Q: What does r2SCAN give for tetragonal W₂Mn₅AlB₂ in P4/mbm, no. 127?
A: The magnetic moment at the W site is -0.35 μ_B, the magnetic moment at the Al site is -0.03 μ_B and the magnetic moment at the B site is -0.11 μ_B.

Q: What does r2SCAN + SOC give for C4H10N4O2 in P-1?
A: The hole-band spin splitting is 0.00 meV, the valence-band spin-splitting coefficient α is 0.00 eV Å, the spin-splitting energy ΔE (CB) is 0.00 meV and the coefficient α of the linear-in-k spin splitting in the conduction band is 0.00 eV Å.

Task: estimate the r2SCAN result for tetragonal MnCoRh₂ in P4/mmm, no. 123.
Answer: elastic tensor component C11 323 GPa, elastic tensor component C12 104 GPa, elastic tensor component C13 148 GPa, elastic tensor component C33 279 GPa, elastic tensor component C44 121 GPa and elastic tensor component C66 60.7 GPa

Q: What does r2SCAN give for hexagonal ThPtAl in P-62m, no. 189?
A: The elastic tensor component C11 is 177 GPa, the elastic tensor component C12 is 75.1 GPa, the elastic tensor component C13 is 115 GPa, the elastic tensor component C33 is 224 GPa and the elastic tensor component C44 is 59.1 GPa.